Calculated properties

* Al4 Ge1 Ru6 Si1 (C2/m), -0.5% uniaxial strain along [100]: DFT (r2SCAN) mean density of states in a window of roughly ±0.4 eV centred on EF 0.538 states/eV per atom, ΔE vs. the undeformed cell 0.355 meV atom⁻¹, σ (uniaxial, tension positive) -1.652 GPa
* Mo3 S6 Te2 Zr1 (P3m1): rMS-RPBEl mean density of states in a window of roughly ±0.4 eV centred on EF 0.206 states/eV per atom
* TaSTe (F-43m): AM05 mean density of states in a window of roughly ±0.4 eV centred on EF 0.651 states/eV per atom
* USb2 (Pnma): HSE12s mean density of states in a window of roughly ±0.4 eV centred on EF 0.260 states/eV per atom, spin polarization around the Fermi energy 39.19 %, largest atomic spin magnetic moment 2.024 μ_B; vs lab value: USb2 (ZrSiS type, P4/nmm): ordered moment = 1.9 μB (for U)
* Ag2 P2 S7 (C2/m): WC mean density of states in a window of roughly ±0.4 eV centred on EF 0.586 states/eV per atom
* Co1 Mo1 (Pmma): DFT-PBEsol mean density of states in a window of roughly ±0.4 eV centred on EF 0.988 states/eV per atom
* U2RuGa8 (P4/mmm): mBEEF (remark: not the ground state) mean density of states in a window of roughly ±0.4 eV centred on EF 0.850 states/eV per atom, spin polarization around the Fermi energy 38.14 %
* S2 Se2 Te3 Zn7 (C2/m): DFT-PBEsol mean density of states in a window of roughly ±0.4 eV centred on EF 0.232 states/eV per atom
* C1 Ge5 Si5 Zr1 (P3m1): DFT (LDA) mean density of states in a window of roughly ±0.4 eV centred on EF 0.458 states/eV per atom
* C1 Hf4 N1 (I4₁md): MS0 mean density of states in a window of roughly ±0.4 eV centred on EF 0.473 states/eV per atom
* Mo1 Nb1 Se4 (P3̄m1), +1.5% uniaxial strain along [11-20]: HSE06+D3(BJ) mean density of states in a window of roughly ±0.4 eV centred on EF 0.301 states/eV per atom
* Pt5SSe4Te5 (P3m1): DFT (LDA) mean density of states in a window of roughly ±0.4 eV centred on EF 0.389 states/eV per atom
* Ni4Au2CuAgPb8 (C2/m), at 1 GPa: hybrid DFT (HSE06) mean density of states in a window of roughly ±0.4 eV centred on EF 0.431 states/eV per atom
* VNiAs (Pnma): optB88-vdW mean density of states in a window of roughly ±0.4 eV centred on EF 0.902 states/eV per atom
* Ir1 Ti2 (Fd3̄m), -1.2% biaxial strain in the (111) plane: DFT (r2SCAN) mean density of states in a window of roughly ±0.4 eV centred on EF 1.096 states/eV per atom, ΔE vs. the undeformed cell 3.708 meV atom⁻¹, direction-averaged in-plane stress σip (positive for tension) -2.845 GPa
* Al1 Co3 Sc2 (P6₃/mmc): hybrid DFT (HSE06) (remark: doubtful: a missing or small moment may come from starting with too little spin, or none) mean density of states in a window of roughly ±0.4 eV centred on EF 0.430 states/eV per atom, Hill-averaged shear modulus GH 58.09 GPa, E_Hill 153.5 GPa, C11 242.4 GPa, C12 69.18 GPa, C13 102.8 GPa
* Co1 Fe3 Ni7 Pt1 (Pmm2): vdW-DF-cx mean density of states in a window of roughly ±0.4 eV centred on EF 0.862 states/eV per atom, spin polarization around the Fermi energy -55.68 %, largest atomic spin magnetic moment 2.871 μ_B
* Pt1 Ru1 Ti1 Zn1 (I4̄m2), on the lattice of TiCoPtZn: DFT (LDA) mean density of states in a window of roughly ±0.4 eV centred on EF 0.192 states/eV per atom
* Cu1 Fe1 Ga2 Ir2 Ti2 (P4̄m2), P-4m2 order with 67% unlike pairs: DFT-PBEsol mean density of states in a window of roughly ±0.4 eV centred on EF 0.471 states/eV per atom, energy measured from that of the P4̄m2 ordering with an unlike-pair fraction of 100% 33.46 meV atom⁻¹
* Nb2 Pt2 S6 Se1 Te1 (Cm): mTASK mean density of states in a window of roughly ±0.4 eV centred on EF 0.321 states/eV per atom
* Nb1 S4 Se4 W3 (Imm2), +3% uniaxial strain along [001]: vdW-DF-C09 mean density of states in a window of roughly ±0.4 eV centred on EF 0.310 states/eV per atom
* Ni1 Rh1 Ta5 V1 (P1): DFT (r2SCAN) mean density of states in a window of roughly ±0.4 eV centred on EF 0.814 states/eV per atom
* Al2 La8 S3 Sb2 Se1 (C2/m): r2SCAN+SOC mean density of states in a window of roughly ±0.4 eV centred on EF 0.513 states/eV per atom
* B2 F8 Ta1 (C2/m): rev-vdW-DF2 mean density of states in a window of roughly ±0.4 eV centred on EF 0.597 states/eV per atom